First-principles data

Within DFT-r2SCAN, a Ga atom (with a share of the trapped electrons; neighbours O at 1.83, 1.83 and 2.00 Å; nearest metal Ga at 2.42 Å; 1.48 Å from the defect) at an O vacancy with one H 3.6 Å away (charge -1; as H on metal; the missing O was bonded to 2 Ga and 1 Zn; the metals nearest to the vacant site are Ga at 1.5 Å, Ga at 1.6 Å, Zn at 2.1 Å, Ga at 3.2 Å and Ga at 3.2 Å) in a-Ga-Zn-O (cation ratio Ga:Zn = 2:1) (remark: such values missed their lab check; a learned potential made the glass; metals trap two of the electrons; includes a lasting rearrangement of the glass) is found to have a ⁷¹Ga NMR quadrupolar coupling parameter C_Q of 26.6 MHz and a quadrupolar asymmetry parameter ηQ of 0.81.
Within HSE06 on r2SCAN geometries, a Ga atom (bonded to 5 O; 3.46 Å from the defect) at an O vacancy (charge 0; the missing O was bonded to 2 Ga and 1 Zn; nearest metals Ga at 1.2 Å, Ga at 1.7 Å, Zn at 2.7 Å, Ga at 3.1 Å and Zn at 3.3 Å) in amorphous Ga-Zn oxide (Ga:Zn = 1:1) (remark: such values missed their lab check; a learned potential made the glass) is found to have a ⁷¹Ga NMR quadrupolar coupling parameter C_Q of 10.3 MHz.
A Ga atom (bonded to 5 O at 1.84 to 2.35 Å) in amorphous InGaZnO_x (In/Ga/Zn molar ratio 3/2/1) (melt-quench model no. 4, without defects) was studied in r2SCAN with semicore states (remark: such values missed their lab check; a learned potential made the glass), where its ⁷¹Ga NMR quadrupolar coupling parameter C_Q equals 25.2 MHz.
A Ga atom (bonded to 4 O at 1.83 to 1.87 Å) in a-In-Ga-O (cation ratio In:Ga = 3:1) (melt-quench model no. 6, without defects) was studied in LAK on r2SCAN geometries (remark: such values missed their lab check; a learned potential made the glass), where its ⁷¹Ga NMR quadrupolar coupling parameter C_Q equals -14.3 MHz.
Within LAK on r2SCAN geometries, a Ga atom (bonded to 5 O; 3.52 Å from the defect) at an O vacancy with one H 2.9 Å away (charge -1; as H on metal; the missing O was bonded to 3 Ga; the metals nearest to the vacant site are Ga at 1.6 Å, Ga at 1.6 Å, Ga at 2.1 Å, Ga at 3.4 Å and Ga at 3.4 Å) in amorphous Ga-Zn oxide (Ga:Zn = 5:1) (remark: such values missed their lab check; a learned potential made the glass; metals trap two of the electrons) is found to have a ⁷¹Ga NMR quadrupolar coupling parameter C_Q of -8.4 MHz.
Within LAK on r2SCAN geometries, a Ga atom (bonded to 4 O at 1.81 to 1.90 Å) (the lower in coupling of 2 such) in amorphous In-Ga oxide (In:Ga = 1:2) (defect-free, quenched sample 6) (remark: such values missed their lab check; a learned potential made the glass) is found to have a ⁷¹Ga NMR quadrupolar coupling parameter C_Q of -16.5 MHz.
A Ga atom (neighbours O at 1.87, 1.89, 1.91 and 2.17 Å; H at 1.69 Å; nearest metal Zn at 2.93 Å; 1.69 Å from the defect) at an O vacancy with one H 2.4 Å away (charge -1; as H on metal; the missing O was bonded to 1 In, 1 Ga and 2 Zn; the metals nearest to the vacant site are Zn at 1.5 Å, Zn at 1.6 Å, In at 2.0 Å, Ga at 3.0 Å and Ga at 3.6 Å) in amorphous In-Ga-Zn oxide (In:Ga:Zn = 1:1:2) was studied in HSE06 on r2SCAN geometries (remark: such values missed their lab check; a learned potential made the glass; it may ionize in a larger cell; metals trap two of the electrons, and in HSE06 such forms are almost never as stable as charge +1; includes a lasting rearrangement of the glass), where its ⁷¹Ga NMR quadrupolar coupling parameter C_Q equals 15.7 MHz and its quadrupolar asymmetry parameter ηQ equals 0.58.
A Ga atom (bonded to 5 O; 3.97 Å from the defect) at interstitial H (charge +1; as a hydroxyl; nearest metals Ga at 2.5 Å, Zn at 2.6 Å, Zn at 2.8 Å, In at 2.9 Å and In at 2.9 Å) in amorphous InGaZnO_x (In/Ga/Zn molar ratio 2/3/1) was studied in LAK on r2SCAN geometries (remark: such values missed their lab check; a learned potential made the glass; the sign means little, as η is near 1), where its ⁷¹Ga NMR quadrupolar coupling parameter C_Q equals 17.9 MHz.
A Ga atom (bonded to 4 O; 3.93 Å from the defect) at an O vacancy (charge +2; the missing O was bonded to 1 Ga and 2 Zn; nearest metals Zn at 1.8 Å, Ga at 1.9 Å, Zn at 2.2 Å, Ga at 3.1 Å and Zn at 3.4 Å) in a-Ga-Zn-O (cation ratio Ga:Zn = 1:2) was studied in DFT-r2SCAN (remark: such values missed their lab check; a learned potential made the glass; includes a lasting rearrangement of the glass), where its ⁷¹Ga NMR quadrupolar coupling parameter C_Q equals 12.7 MHz and its quadrupolar asymmetry parameter ηQ equals 0.51.
Within HSE06 on r2SCAN geometries, a Ga atom (bonded to 4 O and 1 H; to 5 O without the defect; 1.93 Å from the defect) at an O vacancy holding one H (charge -1; as H on metal; the missing O was bonded to 1 In and 2 Ga; nearest metals Ga at 1.8 Å, Ga at 2.0 Å, In at 2.5 Å, Zn at 3.3 Å and Ga at 3.4 Å) in amorphous InGaZnO_x (In/Ga/Zn molar ratio 1/4/1) (remark: such values missed their lab check; a learned potential made the glass; it may ionize in a larger cell; metals trap two of the electrons, and in HSE06 such forms are almost never as stable as charge +1; the sign means little, as η is near 1) is found to have a ⁷¹Ga NMR quadrupolar coupling parameter C_Q of -20.1 MHz.
Within r2SCAN with semicore states, a Ga atom (bonded to 5 O at 1.91 to 2.14 Å) in non-crystalline Ga2O3 (melt-quench model no. 5, without defects) (remark: such values missed their lab check; a learned potential made the glass) is found to have a ⁷¹Ga NMR quadrupolar coupling parameter C_Q of 17.2 MHz.
A Ga atom (bonded to 5 O; 2.91 Å from the defect) at interstitial H (charge -1; as H on metal; nearest metals Ga at 1.8 Å, In at 1.9 Å, Ga at 2.5 Å, Ga at 2.9 Å and Ga at 3.1 Å) in a-In-Ga-O (cation ratio In:Ga = 2:1) was studied in HSE06 on r2SCAN geometries (remark: such values missed their lab check; a learned potential made the glass; usually not the lowest form at this charge), where its ⁷¹Ga NMR quadrupolar coupling parameter C_Q equals -12.6 MHz.
Within LAK on r2SCAN geometries, a Ga atom (with a share of the trapped electrons; neighbours O at 1.89, 1.89 and 1.96 Å; nearest metal Ga at 2.66 Å; 1.53 Å from the defect) at an O vacancy (charge 0; the missing O was bonded to 3 Ga; nearest metals Ga at 1.5 Å, Ga at 1.6 Å, Ga at 2.4 Å, In at 3.4 Å and Ga at 3.4 Å) in a-In-Ga-O (cation ratio In:Ga = 1:1) (remark: such values missed their lab check; a learned potential made the glass; the sign means little, as η is near 1) is found to have a ⁷¹Ga NMR quadrupolar coupling parameter C_Q of -16.1 MHz and a quadrupolar asymmetry parameter ηQ of 0.92.
Within HSE06 on r2SCAN geometries, a Ga atom (bonded to 4 O; 3.94 Å from the defect) at an O vacancy holding one H (charge -1; as H on metal; the missing O was bonded to 1 In, 1 Ga and 1 Zn; nearest metals Ga at 1.8 Å, Zn at 2.1 Å, In at 2.6 Å, Zn at 3.0 Å and Ga at 3.2 Å) in amorphous InGaZnO_x (In/Ga/Zn molar ratio 1/2/1) (remark: such values missed their lab check; a learned potential made the glass; it may ionize in a larger cell; metals trap two of the electrons, and in HSE06 such forms are almost never as stable as charge +1) is found to have a ⁷¹Ga NMR quadrupolar coupling parameter C_Q of 20.1 MHz.
Within r2SCAN with semicore states, a Ga atom (bonded to 4 O at 1.86 to 1.87 Å) in a-In-Ga-O (cation ratio In:Ga = 1:5) (melt-quench model no. 8, without defects) (remark: such values missed their lab check; a learned potential made the glass) is found to have a ⁷¹Ga NMR quadrupolar coupling parameter C_Q of -17.2 MHz.
A Ga atom (bonded to 4 O; 3.60 Å from the defect) at an O vacancy (charge 0; the missing O was bonded to 2 In and 1 Ga; nearest metals In at 1.6 Å, Ga at 1.7 Å, In at 2.2 Å, In at 3.1 Å and Zn at 3.5 Å) in amorphous InGaZnO_x (In/Ga/Zn molar ratio 3/1/1) was studied in LAK on r2SCAN geometries (remark: such values missed their lab check; a learned potential made the glass), where its ⁷¹Ga NMR quadrupolar coupling parameter C_Q equals 16.8 MHz.